Computed values

bare Pt(111) surface, ordered monolayer of the sulfonic acid C8H18O3S (R-SO3H → RSO3* + ½ H2, R = octyl), packing density 5 molecules/nm², 1 per supercell by rev-vdW-DF2 (remark: includes a rearrangement of the surface) => number of gauche defects in the tails 0 per cell, average number of molecule–surface bonds 2 per molecule, mean O_ads–Pt_surf bond length 2.18 Å